formula	symmetry	functional	energy of mixing from Sb2Se2Te and Sb2S2Te in the R3m structure [meV/atom]
Sb₄Se₃STe₂	Pm	r2SCAN+D4	-1.553